- Na2Li2BaP2 (R-3m): PBEsol (remark: doubtful) harmonic average of the effective mass of holes over crystal directions 0.457 m0
- Ti2N2S (I4/mmm): SG4 cell volume per atom 16.4 Å3/atom
- Mn4RhAu3 (I4/mmm): r2SCAN (remark: not the ground state; doubtful: it relaxed to a cell whose proportions differ from the given one's by over 8%) C13 131.9 GPa, C33 146.8 GPa, C44 79.34 GPa, highest spin moment of any atom 4.250 μ_B, isotropic Poisson ratio (VRH) 0.382, longitudinal acoustic velocity (polycrystalline average) 3.854 km/s
- KInO2 (P63/mmc), +2% biaxial strain in the (11-20) plane, other dimensions held: HSE06 lowest optical phonon frequency at Γ (imaginary shown as negative) 45.58 cm^-1
- LaAlTa2O8 (#44): PBEsol bulk modulus B_0 152 GPa
- NaNbS3 (#148): HSE06 cell volume per atom 22.9 Å3/atom
- In2AlBAs4 (#38), biaxially strained by +1.5% in the (001) plane: r2SCAN cell volume per atom 23.4 Å3/atom
- BaZnOS (#186): PBEsol+U+D4 low-frequency dielectric constant 11.4